Task: estimate the DD-PBE0 on HSE06 geometries result for Sn_Ga–V_Ga in alpha-GaN (charge +1, spin 3/2, about Cs symmetry, nucleus: Ga with 4 N at 1.92 to 1.95 Å, 3.91 Å from the atom with the most spin, mean of 2 alike) (remark: the ground state is unsure; the isotropic part lacks core polarization).
Answer: isotropic hf interaction constant a of ⁶⁹Ga -34.4 MHz and axial hyperfine coupling constant b of ⁶⁹Ga (with A∥ = a + 2b) -0.45 MHz